With r2SCAN+rVV10, we obtain for NiBTe3 [P-1] a density of 6.60 g/cm3, an energy relative to competing phases of 61 meV per atom, a crystal binding energy relative to isolated atoms of 3.83 eV atom⁻¹ and a N(EF) of 0.34 per eV per atom.
Calculations on WBeB [Cmcm] with r2SCAN yield a density of 11.07 g/cm3, an energy relative to competing phases of 226 meV per atom, a crystal binding energy relative to isolated atoms of 6.10 eV atom⁻¹ and a N(EF) of 0.40 per eV per atom.
Calculations on CaYMn2O6 [Pmc2_1] with r2SCAN yield a volume per atom of 10.7 Å3/atom.
Calculations on NiFe2SnO6 [Pnnm] with r2SCAN+U yield a largest site-resolved magnetic moment of 3.76 Bohr magnetons, a saturation magnetic polarisation Js of 0.00 T and a magnetic energy difference ΔE = E_other − EFM (lowest-energy other order) of -180 meV per magnetic atom.
In the lab, FeS (P4/nmm) shows a density of 4.3 g/cm³ (mackinawite, natural mineral, minor Ni, calculated from X-ray cell). In the lab, FeS (NiAs type, P63/mmc) shows a cohesive energy of 4.14 eV per atom. Calculations on mackinawite (iron(II) sulfide) with r2SCAN+rVV10 yield a density of 3.97 g/cm3 and a crystal binding energy relative to isolated atoms of 4.53 eV atom⁻¹.
With r2SCAN+rVV10, we obtain for ScIn5S4 [Pnnm] a total magnetic moment per atom of 0.00 μ_B/atom.
With r2SCAN, we obtain for the (001) surface of CeHSe [I41md] (remark: may be polar) a surface energy γ of 0.96 J m⁻².
With r2SCAN, we obtain for NbVCo [Imma] a volume per atom of 13.8 Å3/atom.
Calculations on Ba5Ti4Ge(BO3)10 [C2/c] with r2SCAN+rVV10 yield a bulk modulus B0 of 112 GPa.
Calculations on LiV2S4 [F-43m] with r2SCAN+rVV10 yield an enthalpy of formation of -1.20 eV atom⁻¹.
Calculations on the (101) surface of HgSnAs2 [I-42d] with r2SCAN yield a surface energy γ of 0.39 J m⁻².
Calculations on PoTeSe [P212121] with rev-vdW-DF2 yield an enthalpy of formation of 0.04 eV atom⁻¹.
With r2SCAN, we obtain for NiAs-type cobalt monoantimonide a largest site-resolved magnetic moment of 0.72 Bohr magnetons, a saturation magnetic polarisation Js of 0.00 T, a magnitude of the spin polarization at the Fermi level of 0.00 % and a magnetic energy difference ΔE = E_other − EFM (lowest-energy other order) of -14 meV per magnetic atom.
With r2SCAN, we obtain for Sr2Mg3O5 [Pmmn] a volume per atom of 13.0 Å3/atom.
In experiments on MgF2 (P42/mnm), the cohesive energy is 4.91 eV per atom (heats of formation). Calculations on rutile magnesium fluoride with diffusion Monte Carlo on cohesion (with LDA's fixed nodes) yield a diffusion Monte Carlo cohesive energy of 4.99 eV atom⁻¹.
With r2SCAN, we obtain for GaMo3N5 [R-3m] a volume per atom of 11.1 Å3/atom.
With r2SCAN, we obtain for Ba3Nb16O23 [Cmmm] a total magnetic moment per atom of 0.00 μ_B/atom.
Calculations on bismuth antimonide (BiSb) [Pnma] with r2SCAN+D4 yield a volume per atom of 34.0 Å3/atom.
Calculations on Ba4Mo2TcO12 [R-3m] with r2SCAN+U yield a computed minimum vertical gap between the valence and conduction bands of 1.21 eV.
With r2SCAN, we obtain for AgScS2 [C2] a total magnetic moment per atom of 0.00 μ_B/atom.
With HSE06, we obtain for Be6P3N [Ia-3] a computed minimum vertical gap between the valence and conduction bands of 1.28 eV.
With HSE06, we obtain for AgMn2AlTe4 [P-4m2] a computed VBM–CBM gap of 1.36 eV.
With r2SCAN, we obtain for the (114) surface of ZrFe3Co8Al4 [P4/mmm] an electron work function of 4.56 eV.
With r2SCAN+U, we obtain for Fe3MoO6 [Ia-3] (remark: the magnetic order is undecided) a total magnetic moment per atom of 0.00 μ_B/atom.